Calculated properties

[LAK] InB₃N₂As₂ (R3m, #160), at the lattice parameters of GaB₃N₂As₂ (remark: doubtful): electronic density of states near the Fermi level (within about 0.2 eV) = 0.078 states/eV per atom